Calculated properties

ZrTaNb2N4 [R-3m] was studied in GGA-PBEsol, where its a equals 3.126 Å, its lattice constant c equals 30.59 Å, its crystal density equals 9.893 g cm⁻³, its mean NN distance equals 2.192 Å, its min. N–1NN distance equals 2.167 Å and its distance from nitrogen to the furthest atom in its first coordination sphere equals 2.245 Å. Within r²SCAN, LiNa2CuSe2 [P-6m2] (-1% biaxial strain in the (0001) plane) is found to have a strain energy Es of 1.602 meV atom⁻¹ and an average in-plane normal stress (+ tensile, − compressive) of -1.315 GPa.